Computed values

We ran r2SCAN on CaH4K2 [I4/mmm, No. 139] and found that its theoretical direct band gap is 3.94 eV.
We ran r2SCAN on a neutral vacant Se site in K4Se8Sn3 [Ccce, No. 68] and found that its vacancy-induced change in total magnetic moment is 0.00 μB.
We ran r2SCAN on AlAsO4 [I-4] and found that its band gap temperature coefficient near 300 K at fixed lattice (r2SCAN phonons) is -1.760 meV/K.
We ran r2SCAN+U on Ni3O9Sr4 [P321, No. 150] and found that its volume per atom is 12.5 Å^3/atom.
When the (010) surface of BiVO4 [Pbcn] is calculated with r2SCAN+rVV10, the electron affinity (semilocal DFT) is 4.88 eV and the semilocal ionization energy is 7.60 eV.
When As2Hf3Ru3Sn [P-62m, No. 189] is calculated with r2SCAN, the ρ is 12.02 g/cm³, the energy above the convex hull of competing phases is 106 meV/atom, the cohesive energy is 5.96 eV atom⁻¹ and the total DOS at the Fermi energy is 0.38 per eV per atom.
When S2Sc4Se3 [C2/m, No. 12] is calculated with r2SCAN, the total magnetic moment per atom is 0.00 Bohr magnetons per atom.
When K3GdI6 [P21/c] is calculated with r2SCAN+U, at the ground state's structure, the estimated depth of the Ce³⁺ 5d level below the conduction band edge is 0.69 eV.